Simulation summary

formula; space group; system; functional; remark; isotropic ¹¹⁵In hyperfine coupling a [MHz]; axial ¹¹⁵In hyperfine coupling b (A∥ = a + 2b) [MHz]
bixbyite In2O3; Ia-3; N_O-Zn_In complex, charge +3, spin 1/2, on the In site with 6 O at a mean 2.19 Å, about C1 symmetry, nucleus: In with 6 O at 2.10 to 2.24 Å, 3.03 Å from the atom with the most spin; DD-PBE0 on HSE06 geometries; the isotropic part lacks core polarization; 106; 6.54
zinc blende InP; F-43m; Se_P-v_P complex, charge +1, spin 1/2, about C1 symmetry, nucleus: In with 3 P at 2.56 to 2.62 Å and 1 In at 3.29 Å, 4.1 Å from the atom with the most spin; PBEsol on HSE06 geometries; "this charge is never the stable one; the isotropic part lacks core polarization"; 1210; 41.2
diamond-cubic Ge; -; In_Ge-v_Ge complex, at the measured lattice, charge 0, spin 1/2, about C2h symmetry, nucleus: In with 6 Ge at 2.87 to 2.90 Å, part of the defect, 2.87 Å from the atom with the most spin; PBEsol on HSE06 geometries; "probably depends on the cell's size; sensitive to the k-mesh; the isotropic part lacks core polarization"; 87.3; -0.92
InGaZnO4; P2/m; vacancy of O next to a vacancy of O, Ga and Zn ordered in rows, charge +1, spin 1/2, on the O site with 3 In and 1 Zn at a mean 2.12 Å and the O site with 3 In and 1 Zn at a mean 2.12 Å, about C2h symmetry, nucleus: In with 4 O at 2.17 to 2.26 Å, 3.3 Å from the atom with the most spin, mean of 2 alike; r²SCAN on HSE06 geometries; "this charge is never the stable one; the isotropic part lacks core polarization"; -299; 28.4
monoclinic HfO2; P21/c; In on Hf's site next to Nb on Hf's site, charge -1, spin 1/2, about C1 symmetry, nucleus: In with 7 O at 2.12 to 2.39 Å, part of the defect, 3.84 Å from the atom with the most spin; PBEsol on HSE06 geometries; the isotropic part lacks core polarization; 253; 1.84